| Formula | Space group | Method | B0 [GPa] |
|---|---|---|---|
| Ti7Nb8C16Bi | P-1 | PBEsol | 270 |